Calculated properties

Sc3GaO (space group #221) by r2SCAN → pressure coefficient dω/dp of the highest optical phonon 9.3 cm-1/GPa, Grüneisen parameter γi of the highest-wavenumber mode 2.02, minimum phonon Gruneisen parameter with a low-frequency cutoff of 50 cm-1 0.8, bulk modulus (K) 112 GPa
Na2ZnSi2O6 (space group #43), holes by r2SCAN with spin–orbit coupling (remark: The holes are so heavy that they may hop rather than move in bands, which the calculation assumes) → 300 K Seebeck coefficient when doped to 1e+18 carriers per cubic centimeter 786 uV/K, 300 K Seebeck coefficient when doped to 1e+19 carriers per cubic centimeter 588 uV/K, 300 K Seebeck coefficient when doped to 1e+20 carriers per cubic centimeter 390 uV/K, 300 K Seebeck coefficient when doped to 1e+21 carriers per cubic centimeter 201 uV/K